Simulation summary

At the PBEsol level, PdGeO2 [R-3m] (+1.2% biaxial strain parallel to (0001)) shows a near-Fermi-level density of states (DOS, window half-width ≈ 0.2 eV) of 0.604 states/eV per atom, an average electron speed at the Fermi level of 2.621 10⁵ m/s, an elastic strain energy of 1.559 meV/atom and a mean in-plane normal stress in the tension-positive convention of 2.129 GPa. According to GW (G₀W₀@PBEsol), the tin oxide SnO2 [P4_2/nmc] has a theoretical bandgap energy of 1.82 eV. As measured, SnO2 (P42/mnm) has a band gap of 3.5 eV (n-type electrode). According to PBEsol, the titanium nickel silicide TiNiSi4 [F222] (5 GPa) has a volume of 12.6 A^3/atom. At the PBE0@PBE level, a two-dimensional crystal of gold bromide AuBr (both in-plane lattice constants changed by +1%) shows an ionization energy of 6.40 eV. According to PBEsol, the yttrium scandium nitride YSc2N3 [P-3m1] has a lowest optical phonon frequency at Γ (imaginary shown as negative) of 154.3 cm-1. According to PBEsol, the tantalum tungsten carbide Ta3W2C5 [R-3m] ([1-100]–[11-20] shear strain: +1.8%) has a near-Fermi-level density of states (DOS, window half-width ≈ 0.2 eV) of 0.329 states/eV per atom, an elastic strain energy of 2.417 meV/atom and a shear stress σ_s of 4.031 GPa. At the AM05 level, L10 FeNi [P4/mmm] (+2% biaxial strain in (001), no Poisson relaxation) shows a lowest optical phonon frequency at Γ (imaginary shown as negative) of 222.1 cm-1. According to PBE, the terbium iron iridium boride Tb2FeIr5B2 [P4/mbm] has a length of lattice vector a of 9.587 Å and a unit-cell parameter c of 3.167 Å. At the GFN1-xTB (tight binding) level, a sheet of ZrS2 (+2% biaxial strain in its plane) shows an elastic strain energy of 6.505 meV/atom and a mean in-plane stress (σ_xx + σ_yy)/2 (negative in compression) of 1.212 N/m. According to PBE, intermetallic Fe2Co3Ag3 [P4mm] (uniaxial [100] strain of -1.2%) has a unit-cell parameter c of 7.359 Å, a ρ_calc of 9.156 g/cm3, a ⟨d_NN⟩ of 2.531 Å, a shortest bond length from Co to its first coordination sphere of 2.403 Å, a longest Co bond length in the first coordination shell of 2.746 Å and an average transverse strain of 0.498 %. According to PBE, CoNi2TeO6 [R3] has a length of lattice vector a of 5.164 Å, a unit-cell parameter c of 13.97 Å, a ρ_calc of 6.174 g/cm3, a ⟨d_NN⟩ of 2.013 Å and a longest Te bond length in the first coordination shell of 2.024 Å. According to WC, the scandium indium gallium oxide ScInGa2O6 [R3] has a theoretical bandgap energy of 2.48 eV.